Calculated properties

We ran r2SCAN meta-GGA on a Ga atom (bonded to 4 O; 2.36 Å from the defect) at interstitial H (charge +1; as a hydroxyl; nearest metals Ga at 2.4 Å, In at 2.7 Å, Ga at 2.8 Å, In at 2.8 Å and In at 2.8 Å) in amorphous oxide with a metal composition of In:Ga:Zn = 4:2:3 (remark: not checked against measurements; a learned potential made the glass; without the cell's charged background, about 0.2 eV higher per unit of positive charge; with the core hole its sign may differ) and found that its initial-state Ga 1s binding energy relative to the average for gallium in the defect-free film is 0.21 eV and its defect-induced initial-state shift in the Ga 1s binding energy of the same atom is 0.31 eV.
We ran B3LYP-D4/C-PCM on the second transition state in the aqueous cleavage of the Si-H bond of Si(GeH3)(SiH3)2-H (a cluster model of SiGe) by water (3 further explicit waters, in pure water, associative path; at this point: Si-H breaks and 2 H transfers) and found that its Si–H(leaving group) distance is 1.772 angstrom and its imaginary frequency magnitude is 760 cm⁻¹.